Within TASK on r2SCAN geometries, α-Ga2O3 (R-3c) doped with Mo on 3.12% of the Ga sites (1.3×10²¹ cm⁻³) (periodic dopants in charge state q = 0, undoped lattice parameters from r2SCAN, w/o SOC) (remark: not checked against measurements) is found to have a centroid of the majority-spin Mo d resonance in the conduction band, measured from the valence band maximum of 7.09 eV, a lower band edge of the majority-channel Mo d resonance in the conduction band with respect to the VBM of 6.95 eV, a top of the majority-spin Mo d level in the conduction band above the valence band edge of 7.17 eV, an occupancy of the majority-spin Mo d-like state in the CB of 0.0 % and a share on Mo of the majority-spin Mo d level in the conduction band of 55 %.